DFT results

With r2SCAN, we obtain for a Ga atom (bonded to 5 O; 3.57 Å from the defect) at interstitial H (charge +1; as a hydroxyl; nearest metals Ga at 2.4 Å, Ga at 2.4 Å, Ga at 2.6 Å, Ga at 2.7 Å and Ga at 3.4 Å) in non-crystalline Ga2O3 (remark: not checked against measurements; a learned potential made the glass; without the cell's charged background, about 0.2 eV higher per unit of positive charge; with the core hole its sign may differ) a ΔEB(Ga 1s, initial state) with respect to the pristine-film Ga average of -0.08 eV and an initial-state gallium 1s core-electron binding energy minus that of the same atom without the defect of 0.17 eV.